Computed values

We ran r2SCAN+rVV10//rev-vdW-DF2 on the reaction AlCpCl2* → AlCpCl* + Cl* on Al-terminated Al3Ta(110) (remark: the same calculation in rev-vdW-DF2 missed its lab check; the top lies below the separated reactants or products) and found that its activation barrier relative to the adsorbed reactant is 0.52 eV and its E_TS − E(gas-phase reactant) is -1.94 eV.

We ran optB88-vdW//rev-vdW-DF2 on AlHCl* → AlH* + Cl* on Mo(110) (remark: the same calculation in rev-vdW-DF2 missed its lab check; further bonds break past the saddle) and found that its activation barrier relative to the adsorbed reactant is 0.37 eV.

When the reaction cyclo[C(CH2CH3)(SiH2)CHCHCHCH]* → cyclo[C(CH2CH3)(SiH)CHCHCHCH]* + H* on Ni/Si-terminated NiSi(010) (axes b < a < c) is calculated with optB88-vdW//rev-vdW-DF2 (remark: the same calculation in rev-vdW-DF2 missed its lab check), the activation barrier relative to the adsorbed reactant is 0.30 eV.

When dissociation of adsorbed SiBr₃N(CH₃)₂ into SiBr₂N(CH₃)₂* and Br* on Si-terminated NbSi₂(101̄2) is calculated with rev-vdW-DF2 (remark: this method missed its lab check), the activation barrier relative to the adsorbed reactant is 0.46 eV and the E_TS − E(gas-phase reactant) is -0.33 eV.

When cyclo[CCHCHCHCH]* → CHCHCHCHC* on Ir(111) is calculated with RPBE//rev-vdW-DF2, the activation barrier relative to the adsorbed reactant is 0.90 eV.

We ran r2SCAN+rVV10//rev-vdW-DF2 on Al(CH₃)I₂* → Al(CH₃)I* + I* on Cu(111) (remark: the same calculation in rev-vdW-DF2 missed its lab check) and found that its activation barrier relative to the adsorbed reactant is 0.02 eV and its E_TS − E(gas-phase reactant) is -2.73 eV.

When dissociation of adsorbed COH into CO* and H* on Si-terminated Mo₅Si₃(110) is calculated with RPBE//rev-vdW-DF2, the activation barrier relative to the adsorbed reactant is 1.11 eV.

We ran RPBE//rev-vdW-DF2 on the reaction RuO3(OH)* → RuO4* + H* on Ru/Si-terminated CsCl-type RuSi(110) and found that its activation barrier relative to the adsorbed reactant is 1.75 eV.

We ran r2SCAN+rVV10//rev-vdW-DF2 on dissociation of adsorbed SiH₂Cl₂ into adsorbed SiHCl₂ and an adsorbed H atom on Ni-terminated δ-Ni₂Si(100) (axes b < a < c) (remark: the same calculation in rev-vdW-DF2 missed its lab check; it probably has a faster way to split) and found that its activation barrier relative to the adsorbed reactant is 0.08 eV and its E_TS − E(gas-phase reactant) is -2.08 eV.

When scission of surface-bound CH₃NC(C)O into surface-bound CH₃NCO and a carbon adatom on Ru(101̄1) is calculated with RPBE//rev-vdW-DF2, the activation barrier relative to the adsorbed reactant is 0.66 eV.

We ran r2SCAN+rVV10//rev-vdW-DF2 on the reaction Ru(C6H6)(chd)* → Ru(cyclo[CH2CHCHCHCHCH])(C6H6)* + H* on Al-terminated RuAl(100) (chd: 1,3-cyclohexadiene) (remark: the same calculation in rev-vdW-DF2 missed its lab check; the barrier may be too low, as DFT didn't follow the whole path) and found that its activation barrier relative to the adsorbed reactant is 0.98 eV and its E_TS − E(gas-phase reactant) is 0.30 eV.

We ran rev-vdW-DF2 on the reaction Ni(CH2CHCH2)2* → Ni(CH2CHCH2)* + CH2CHCH2* on Al/Ni-terminated NiAl(110) (remark: this method missed its lab check) and found that its activation barrier relative to the adsorbed reactant is 0.13 eV and its E_TS − E(gas-phase reactant) is -0.84 eV.

When the elementary step SiCl₃CH₃* + * → SiCl₂CH₃* + Cl* on tetragonal WSi₂(112) with Si termination is calculated with rev-vdW-DF2 (remark: this method missed its lab check), the activation barrier relative to the adsorbed reactant is 0.65 eV and the E_TS − E(gas-phase reactant) is 0.21 eV.

When the dissociation of Al(N(CH₃)₂)2F* into Al(N(CH₃)₂)F* and N(CH₃)₂* on Al-terminated γ-TiAl(110) is calculated with r2SCAN+rVV10//rev-vdW-DF2 (remark: the same calculation in rev-vdW-DF2 missed its lab check; the slab's lower magnetic state isn't used), the activation barrier relative to the adsorbed reactant is 1.08 eV and the E_TS − E(gas-phase reactant) is -2.12 eV.

We ran r2SCAN+rVV10//rev-vdW-DF2 on the reaction Ti(CH2)* → Ti* + CH2* on N/Ti-terminated TiN(100) (remark: the same calculation in rev-vdW-DF2 missed its lab check) and found that its activation barrier relative to the adsorbed reactant is 2.06 eV.

When NiF* + * → Ni* + F* on Si-terminated NiSi₂(111), with * a surface site is calculated with optB88-vdW//rev-vdW-DF2 (remark: the same calculation in rev-vdW-DF2 missed its lab check; the saddle is mainly another motion than the bond's breaking), the activation barrier relative to the adsorbed reactant is 0.01 eV.